[hybrid DFT (HSE06)] m-hafnium dioxide, complex of an O interstitial and an interstitial H atom: pairing energy for Fermi level at the host's own trapped hole's level (energy cost of separating the pair) = -0.25 eV